With GGA-PBEsol, we obtain for a (112̄0)-oriented Ni₂Pt₇ surface [P3̄1m, trigonal] (4.7 Å film) a density of states within about 0.2 eV of the Fermi level of 1.607 states/eV per atom, a spin polarisation near the Fermi level of -19.57 % and a largest spin moment on one atom of 0.644 μB.